Relaxed structures from a DFT study of interstitial W at the perfect 60° dislocation in Si (Fd-3m)

They can include metastable forms and reference structures, such as a clean host or a free molecule. Learned potentials proposed many of the starting structures, and made any amorphous part.

The defect in the dipole's cell (Si576W, charge +1, net moment 1 μB), relaxed in r2SCAN:
577
Lattice="18.2425 -18.9558 -1.0481 21.6862 18.9558 0.6063 0 0 15.3992" pbc="T T T"
Si 23.823 -0.404 -0.186
Si 25.962 0.442 -0.2
Si 17.627 -2.761 -0.062
Si 19.813 -16.196 0.002
Si 22.104 -15.4 0.017
Si 20.048 -6.721 0.05
Si 22.259 -5.925 0.048
Si 15.477 -3.597 0.006
Si 22.105 -3.56 -0.035
Si 24.313 -2.74 -0.016
Si 15.484 -15.428 0.065
Si 15.639 -13.078 0.134
Si 22.273 -13.032 0.069
Si 24.548 -12.271 0.11
Si 17.845 -12.247 0.087
Si 17.891 -9.888 0.106
Si 24.593 -9.876 0.107
Si 20.102 -9.084 0.081
Si 13.5 -6.833 0.144
Si 26.84 -6.65 0.121
Si 15.641 -5.949 0.086
Si 29.089 -3.308 0.138
Si 11.299 -3.18 0.142
Si 13.541 -9.151 0.174
Si 26.849 -9.076 0.166
Si 29.092 -5.762 0.185
Si 11.344 -9.887 0.339
Si 10.893 -0.932 0.33
Si 31.529 -2.639 0.353
Si 9.127 -6.143 0.484
Si 38.812 -0.426 0.524
Si 32.22 -0.331 0.459
Si 6.911 -6.781 0.607
Si 9.144 -3.857 0.588
Si 34.486 0.408 0.56
Si 34.953 2.738 0.714
Si 4.989 -2.747 0.756
Si 30.795 3.839 0.911
Si 33.028 6.761 0.874
Si 5.436 -0.412 0.971
Si 7.711 0.309 1.04
Si 1.157 0.415 0.975
Si 30.812 6.125 1.003
Si 8.401 2.618 1.134
Si 28.593 9.87 1.147
Si 29.044 0.909 1.158
Si 28.636 3.159 1.332
Si 10.843 3.288 1.342
Si 10.841 5.742 1.296
Si 26.432 6.821 1.333
Si 13.085 9.058 1.314
Si 26.394 9.139 1.306
Si 24.298 13.071 1.347
Si 17.675 5.911 1.432
Si 24.292 5.936 1.394
Si 13.094 6.632 1.359
Si 19.886 6.708 1.43
Si 19.834 9.071 1.4
Si 15.339 9.864 1.371
Si 22.044 9.878 1.375
Si 22.093 12.239 1.395
Si 15.383 12.261 1.368
Si 17.661 13.011 1.413
Si 24.454 15.421 1.418
Si 15.622 2.723 1.494
Si 22.303 2.746 1.542
Si 17.829 3.545 1.514
Si 24.451 3.583 1.477
Si 17.828 15.378 1.466
Si 20.115 16.188 1.472
Si 13.976 -0.458 1.673
Si 20.536 -0.414 1.723
Si 27.179 -0.298 1.75
Si 16.115 0.387 1.661
Si 22.712 0.404 1.729
Si 18.758 -15.397 1.945
Si 18.755 -3.568 1.879
Si 25.54 -3.5 1.942
Si 14.376 -2.809 1.926
Si 20.939 -2.761 1.867
Si 16.523 -16.236 1.97
Si 18.93 -13.037 2.001
Si 21.169 -12.237 1.996
Si 21.219 -9.869 2.005
Si 16.796 -9.096 2.036
Si 23.457 -9.081 2.022
Si 16.737 -6.743 2.011
Si 23.418 -6.701 1.985
Si 18.922 -5.928 1.966
Si 25.652 -5.885 2.022
Si 12.364 -3.909 2.046
Si 27.78 -2.61 1.998
Si 14.577 -12.26 2.067
Si 14.613 -9.924 2.095
Si 27.972 -9.923 2.11
Si 30.225 -6.623 2.135
Si 12.435 -6.191 2.122
Si 32.514 -5.883 2.246
Si 10.239 -9.17 2.304
Si 32.632 -3.497 2.286
Si 34.98 -2.768 2.349
Si 31.164 0.709 2.288
Si 10.232 -6.868 2.366
Si 8.125 -2.952 2.547
Si 35.507 -0.441 2.455
Si 37.773 0.383 2.46
Si 5.863 -5.963 2.554
Si 5.938 -3.637 2.649
Si 33.954 3.615 2.658
Si 10.849 -0.9 2.775
Si 31.754 2.932 2.775
Si 34.059 5.943 2.773
Si 2.19 -0.397 2.904
Si 4.479 0.406 2.939
Si 8.572 -0.671 2.959
Si 4.947 2.744 2.993
Si 29.718 6.824 2.979
Si 29.699 9.128 3.038
Si 7.297 3.464 3.059
Si 7.419 5.855 3.092
Si 27.548 6.055 3.236
Si 9.708 6.597 3.197
Si 11.96 9.899 3.22
Si 25.303 9.941 3.222
Si 12.15 2.623 3.321
Si 14.285 5.875 3.305
Si 16.519 6.693 3.344
Si 23.186 6.728 3.316
Si 16.478 9.074 3.308
Si 23.134 9.083 3.293
Si 18.718 9.857 3.325
Si 18.77 12.225 3.337
Si 25.341 12.266 3.257
Si 21.009 13.03 3.331
Si 25.557 2.796 3.414
Si 14.397 3.492 3.383
Si 21.171 3.557 3.446
Si 27.641 3.732 3.356
Si 21.004 5.915 3.361
Si 21.184 15.392 3.391
Si 23.43 16.222 3.372
Si 12.692 0.304 3.502
Si 18.989 2.746 3.461
Si 17.222 -0.424 3.629
Si 19.385 0.4 3.62
Si 23.917 -0.393 3.677
Si 26.081 0.484 3.671
Si 22.107 -3.555 3.814
Si 17.635 -2.767 3.794
Si 24.321 -2.74 3.836
Si 19.818 -16.195 3.862
Si 15.467 -15.429 3.904
Si 22.102 -15.394 3.872
Si 22.271 -13.028 3.919
Si 17.843 -12.248 3.934
Si 20.101 -9.083 3.929
Si 20.049 -6.719 3.896
Si 15.641 -5.956 3.941
Si 22.262 -5.922 3.896
Si 15.488 -3.601 3.851
Si 11.221 -3.001 3.855
Si 15.634 -13.075 3.97
Si 24.545 -12.267 3.958
Si 17.889 -9.888 3.953
Si 24.591 -9.875 3.955
Si 26.847 -9.078 4.015
Si 13.513 -6.872 4.049
Si 26.836 -6.653 3.969
Si 29.086 -5.767 4.031
Si 29.074 -3.317 3.98
Si 13.546 -9.182 4.053
Si 11.342 -9.908 4.199
Si 31.496 -2.644 4.196
Si 32.054 -0.309 4.238
Si 9.137 -6.1 4.317
Si 34.388 0.415 4.321
Si 6.923 -6.759 4.446
Si 9.136 -3.801 4.41
Si 38.798 -0.429 4.377
Si 34.927 2.732 4.547
Si 5.016 -2.748 4.621
Si 33.021 6.739 4.738
Si 1.131 0.42 4.824
Si 30.816 3.784 4.786
Si 5.543 -0.424 4.857
Si 30.807 6.082 4.867
Si 7.885 0.288 4.975
Si 8.435 2.625 4.991
Si 28.6 9.888 4.985
Si 10.847 5.747 5.149
Si 26.416 6.871 5.119
Si 26.39 9.178 5.122
Si 10.858 3.296 5.198
Si 24.293 5.945 5.236
Si 13.098 6.634 5.21
Si 13.087 9.059 5.165
Si 15.341 9.86 5.227
Si 22.046 9.877 5.226
Si 22.096 12.238 5.246
Si 15.387 12.254 5.228
Si 24.306 13.064 5.209
Si 15.611 2.723 5.342
Si 28.718 3.001 5.302
Si 24.445 3.59 5.324
Si 17.672 5.907 5.282
Si 19.885 6.703 5.283
Si 19.835 9.068 5.25
Si 17.662 13.012 5.265
Si 17.829 15.378 5.315
Si 24.473 15.418 5.28
Si 20.111 16.185 5.328
Si 22.299 2.753 5.382
Si 17.825 3.539 5.365
Si 13.844 -0.504 5.496
Si 16.011 0.375 5.497
Si 22.712 0.411 5.547
Si 20.549 -0.414 5.556
Si 18.76 -3.571 5.732
Si 20.942 -2.761 5.718
Si 27.234 -0.329 5.656
Si 16.498 -16.224 5.822
Si 18.747 -15.395 5.797
Si 21.167 -12.238 5.847
Si 23.414 -6.705 5.835
Si 18.929 -5.929 5.817
Si 12.292 -3.739 5.809
Si 25.535 -3.511 5.795
Si 14.379 -2.812 5.763
Si 18.926 -13.036 5.852
Si 14.597 -12.278 5.922
Si 21.217 -9.87 5.856
Si 16.801 -9.094 5.886
Si 23.455 -9.085 5.872
Si 16.746 -6.74 5.861
Si 12.386 -6.063 5.937
Si 25.648 -5.893 5.874
Si 27.782 -2.645 5.857
Si 14.63 -9.951 5.954
Si 27.972 -9.919 5.96
Si 30.222 -6.619 5.984
Si 10.238 -9.145 6.142
Si 32.507 -5.872 6.096
Si 32.618 -3.476 6.139
Si 10.221 -6.842 6.206
Si 34.965 -2.776 6.195
Si 35.452 -0.441 6.222
Si 37.745 0.395 6.302
Si 31.386 0.64 6.282
Si 29.085 0.891 6.329
Si 5.881 -5.959 6.407
Si 8.186 -2.953 6.419
Si 5.982 -3.629 6.512
Si 34.002 3.6 6.528
Si 34.082 5.931 6.628
Si 2.184 -0.396 6.722
Si 4.449 0.417 6.743
Si 31.816 2.924 6.657
Si 4.958 2.748 6.832
Si 29.705 6.845 6.816
Si 8.771 -0.729 6.916
Si 7.303 3.48 6.898
Si 7.42 5.866 6.936
Si 29.701 9.146 6.879
Si 27.492 6.193 7.043
Si 9.709 6.603 7.045
Si 27.559 3.915 7.106
Si 23.14 9.085 7.143
Si 11.96 9.902 7.07
Si 25.324 9.913 7.084
Si 25.36 12.249 7.114
Si 12.151 2.591 7.18
Si 25.558 2.796 7.248
Si 14.392 3.481 7.237
Si 14.281 5.866 7.157
Si 21.014 5.914 7.212
Si 16.515 6.683 7.194
Si 23.197 6.731 7.166
Si 16.478 9.063 7.158
Si 18.716 9.85 7.173
Si 18.77 12.216 7.183
Si 21.007 13.023 7.18
Si 21.183 15.383 7.237
Si 23.42 16.224 7.213
Si 18.996 2.747 7.31
Si 21.18 3.554 7.299
Si 17.221 -0.419 7.445
Si 12.753 0.277 7.425
Si 23.822 -0.401 7.513
Si 19.397 0.4 7.452
Si 25.962 0.445 7.491
Si 17.627 -2.761 7.638
Si 19.837 -16.198 7.699
Si 22.118 -15.399 7.717
Si 20.049 -6.718 7.749
Si 22.261 -5.923 7.747
Si 15.477 -3.596 7.705
Si 22.105 -3.558 7.664
Si 24.313 -2.737 7.684
Si 15.511 -15.411 7.797
Si 15.646 -13.065 7.837
Si 22.279 -13.031 7.768
Si 24.551 -12.27 7.81
Si 17.852 -12.238 7.789
Si 17.893 -9.881 7.805
Si 24.593 -9.876 7.807
Si 20.105 -9.08 7.781
Si 13.499 -6.83 7.843
Si 26.837 -6.654 7.821
Si 15.641 -5.949 7.785
Si 29.08 -3.318 7.844
Si 11.298 -3.181 7.841
Si 13.54 -9.148 7.87
Si 26.848 -9.079 7.866
Si 29.088 -5.77 7.886
Si 11.34 -9.875 8.04
Si 10.893 -0.933 8.03
Si 31.515 -2.657 8.088
Si 9.126 -6.143 8.181
Si 32.192 -0.359 8.243
Si 38.827 -0.431 8.196
Si 34.566 0.363 8.214
Si 6.911 -6.783 8.303
Si 9.143 -3.857 8.286
Si 34.994 2.745 8.417
Si 4.99 -2.747 8.454
Si 30.795 3.837 8.608
Si 33.016 6.772 8.556
Si 5.437 -0.412 8.667
Si 7.712 0.308 8.737
Si 1.168 0.414 8.664
Si 28.972 0.973 8.727
Si 30.805 6.127 8.706
Si 8.402 2.618 8.832
Si 28.594 9.867 8.84
Si 28.616 3.213 9.018
Si 10.842 3.287 9.04
Si 10.84 5.74 8.995
Si 26.435 6.819 9.032
Si 13.084 9.055 9.013
Si 26.395 9.137 9.006
Si 24.3 13.068 9.048
Si 17.675 5.91 9.131
Si 24.293 5.937 9.092
Si 13.093 6.63 9.058
Si 19.887 6.707 9.129
Si 19.835 9.07 9.099
Si 15.34 9.854 9.072
Si 22.046 9.876 9.075
Si 15.385 12.247 9.07
Si 22.095 12.236 9.094
Si 17.662 13.005 9.108
Si 24.457 15.419 9.117
Si 15.622 2.723 9.194
Si 22.31 2.747 9.24
Si 17.83 3.545 9.213
Si 24.46 3.585 9.17
Si 17.834 15.37 9.155
Si 20.118 16.185 9.174
Si 13.976 -0.459 9.373
Si 20.54 -0.413 9.424
Si 27.185 -0.292 9.444
Si 16.114 0.387 9.361
Si 22.718 0.406 9.432
Si 18.797 -15.384 9.641
Si 18.755 -3.567 9.579
Si 25.54 -3.494 9.642
Si 14.376 -2.809 9.625
Si 20.94 -2.76 9.567
Si 16.578 -16.228 9.666
Si 18.945 -13.025 9.698
Si 21.18 -12.229 9.694
Si 21.224 -9.863 9.704
Si 16.794 -9.096 9.735
Si 23.461 -9.076 9.722
Si 16.735 -6.742 9.711
Si 23.42 -6.696 9.684
Si 18.921 -5.928 9.666
Si 25.654 -5.881 9.722
Si 12.364 -3.908 9.746
Si 27.781 -2.607 9.7
Si 14.577 -12.256 9.765
Si 14.604 -9.916 9.795
Si 27.971 -9.927 9.81
Si 30.22 -6.633 9.836
Si 12.434 -6.19 9.822
Si 32.511 -5.905 9.946
Si 10.234 -9.164 10.004
Si 32.633 -3.528 9.99
Si 34.977 -2.802 10.037
Si 30.94 0.7 10.031
Si 10.229 -6.863 10.066
Si 35.633 -0.512 10.133
Si 37.843 0.396 10.139
Si 8.125 -2.952 10.246
Si 5.863 -5.963 10.252
Si 5.938 -3.637 10.348
W 33.506 1.18 10.262
Si 33.916 3.673 10.316
Si 10.847 -0.9 10.475
Si 31.644 2.956 10.549
Si 34.031 5.997 10.48
Si 2.195 -0.398 10.597
Si 4.482 0.405 10.636
Si 8.569 -0.671 10.658
Si 4.955 2.742 10.693
Si 29.71 6.83 10.679
Si 29.694 9.134 10.737
Si 7.301 3.463 10.759
Si 7.42 5.854 10.792
Si 27.544 6.051 10.942
Si 9.708 6.594 10.896
Si 11.959 9.893 10.92
Si 25.306 9.936 10.925
Si 12.149 2.622 11.021
Si 14.285 5.874 11.005
Si 16.519 6.688 11.044
Si 23.188 6.727 11.017
Si 16.48 9.068 11.008
Si 23.135 9.082 10.993
Si 18.719 9.854 11.024
Si 18.771 12.222 11.034
Si 25.343 12.262 10.958
Si 21.011 13.026 11.03
Si 25.557 2.799 11.115
Si 14.396 3.491 11.083
Si 21.175 3.557 11.145
Si 27.645 3.726 11.073
Si 21.005 5.915 11.061
Si 21.19 15.386 11.088
Si 23.433 16.221 11.071
Si 12.691 0.304 11.201
Si 18.992 2.747 11.159
Si 17.223 -0.424 11.328
Si 19.386 0.4 11.32
Si 23.932 -0.389 11.379
Si 26.101 0.493 11.378
Si 22.109 -3.551 11.514
Si 17.635 -2.766 11.494
Si 24.324 -2.737 11.537
Si 19.833 -16.193 11.562
Si 15.488 -15.393 11.554
Si 22.113 -15.392 11.572
Si 22.276 -13.026 11.619
Si 17.856 -12.236 11.629
Si 20.106 -9.078 11.627
Si 20.051 -6.714 11.596
Si 15.641 -5.955 11.642
Si 22.264 -5.918 11.596
Si 15.488 -3.6 11.551
Si 11.22 -3 11.556
Si 15.645 -13.051 11.667
Si 24.548 -12.267 11.658
Si 17.894 -9.879 11.652
Si 24.592 -9.875 11.655
Si 26.846 -9.08 11.714
Si 13.512 -6.868 11.75
Si 26.833 -6.657 11.669
Si 29.08 -5.774 11.73
Si 29.072 -3.328 11.673
Si 13.543 -9.178 11.757
Si 31.951 -0.29 11.845
Si 11.336 -9.892 11.901
Si 31.478 -2.634 11.856
Si 9.135 -6.098 12.019
Si 6.921 -6.756 12.146
Si 9.135 -3.799 12.111
Si 38.823 -0.435 12.067
Si 34.686 0.374 12.123
Si 34.96 2.749 12.22
Si 5.015 -2.748 12.321
Si 1.147 0.423 12.52
Si 30.776 3.816 12.548
Si 33.001 6.755 12.459
Si 5.539 -0.424 12.558
Si 30.786 6.11 12.579
Si 7.882 0.287 12.676
Si 8.434 2.624 12.693
Si 28.597 9.892 12.687
Si 10.847 5.745 12.85
Si 26.42 6.86 12.831
Si 26.391 9.17 12.827
Si 10.857 3.295 12.899
Si 24.293 5.943 12.938
Si 13.097 6.631 12.91
Si 13.085 9.055 12.865
Si 15.341 9.852 12.927
Si 22.046 9.876 12.926
Si 15.387 12.242 12.927
Si 22.096 12.237 12.946
Si 24.306 13.064 12.908
Si 15.611 2.723 13.041
Si 28.698 2.973 13.035
Si 24.446 3.588 13.028
Si 17.672 5.907 12.983
Si 19.885 6.704 12.983
Si 19.835 9.069 12.951
Si 17.661 13.003 12.963
Si 17.834 15.368 13.006
Si 24.473 15.418 12.98
Si 20.114 16.182 13.02
Si 22.299 2.753 13.083
Si 17.826 3.539 13.064
Si 13.844 -0.503 13.196
Si 16.01 0.376 13.196
Si 22.717 0.41 13.246
Si 20.552 -0.414 13.254
Si 18.76 -3.571 13.432
Si 20.943 -2.761 13.418
Si 27.257 -0.318 13.374
Si 16.485 -16.219 13.495
Si 18.74 -15.394 13.483
Si 18.926 -13.035 13.549
Si 21.167 -12.238 13.546
Si 23.415 -6.704 13.535
Si 18.93 -5.929 13.517
Si 12.292 -3.738 13.509
Si 25.54 -3.508 13.494
Si 14.378 -2.811 13.463
Si 14.597 -12.276 13.621
Si 21.217 -9.869 13.555
Si 16.802 -9.094 13.586
Si 23.456 -9.084 13.572
Si 16.746 -6.739 13.562
Si 12.386 -6.062 13.639
Si 25.65 -5.891 13.574
Si 27.788 -2.641 13.553
Si 14.63 -9.949 13.655
Si 27.972 -9.919 13.659
Si 30.221 -6.619 13.682
Si 32.506 -5.867 13.783
Si 32.612 -3.469 13.807
Si 10.236 -9.141 13.85
Si 10.22 -6.839 13.908
Si 34.968 -2.794 13.885
Si 31.392 0.645 13.919
Si 37.786 0.39 13.993
Si 5.88 -5.959 14.109
Si 8.186 -2.953 14.121
Si 35.527 -0.481 14.075
Si 29.108 0.874 14.112
Si 5.981 -3.628 14.213
Si 33.999 3.603 14.205
Si 34.081 5.934 14.324
Si 2.177 -0.395 14.43
Si 4.445 0.417 14.448
Si 31.818 2.919 14.362
Si 4.956 2.748 14.537
Si 29.696 6.86 14.531
Si 8.77 -0.728 14.617
Si 7.302 3.479 14.601
Si 7.42 5.865 14.638
Si 29.696 9.158 14.583
Si 9.709 6.603 14.745
Si 27.556 3.887 14.837
Si 27.495 6.171 14.757
Si 23.14 9.085 14.844
Si 11.961 9.903 14.769
Si 25.323 9.914 14.785
Si 25.36 12.25 14.814
Si 12.152 2.591 14.88
Si 14.392 3.481 14.936
Si 14.281 5.866 14.857
Si 21.013 5.914 14.912
Si 16.515 6.684 14.895
Si 23.196 6.731 14.868
Si 16.478 9.063 14.859
Si 18.716 9.852 14.875
Si 18.769 12.219 14.886
Si 21.007 13.024 14.879
Si 21.181 15.385 14.935
Si 23.418 16.225 14.912
Si 18.995 2.747 15.01
Si 25.547 2.79 14.958
Si 21.179 3.554 14.998
Si 17.221 -0.419 15.143
Si 12.753 0.277 15.124
Si 19.397 0.4 15.15
